Calculated properties

Compound; Symmetry; System; Theory; Remark; Result
Mo2CoNi; Pmmm; -; GGA-PBE; -; "calculated density 9.869 g/cm^3; average nearest-neighbor distance ⟨dNN⟩ 2.617 Å; cell parameter a 2.639 Å; b 3.742 Å; lattice parameter c 5.273 Å; average distance from the Mo site to its 14 nearest neighbors 2.793 Å"
orthorhombic In4PAs3; Amm2, no. 38; -; GFN1-xTB (tight binding); -; V/N 27.7 Å3/atom
trigonal SnSi5; P3m1, no. 156; -; revPBE; doubtful: the gap is so narrow that the bands may be crossed or inverted; calculated minimum direct band gap 0.380 eV
orthorhombic CsCrGeO4; Pna2_1, no. 33; -; r²SCAN; -; largest atomic spin magnetic moment 2.790 μB
Nb3VC2N2; Cm; -; GGA-PBEsol; -; "cell parameter a 7.527 Å; b 2.943 Å; lattice parameter c 7.582 Å; calculated density 7.585 g/cm^3; average nearest-neighbor distance ⟨dNN⟩ 2.145 Å; angle between the a and c axes of the conventional cell 95.59 °"
Ga3As2Sb; P3m1; -; rSCAN; -; V/N 24.8 Å3/atom
hexagonal BN; -; +2.25% shear, axes [11-20] and [1-100]; rev-vdW-DF2; -; electron effective mass 0.52 m0
rhombohedral Pt3Se4S2; R3, no. 146; (0001)-plane biaxial strain: +2%, cell clamped out of plane; PBE+D3(BJ); -; "average nearest-neighbor distance ⟨dNN⟩ 2.485 Å; shortest Pt–neighbor distance in the first coordination shell 2.450 Å; largest Pt–ligand distance in the first coordination shell 2.548 Å"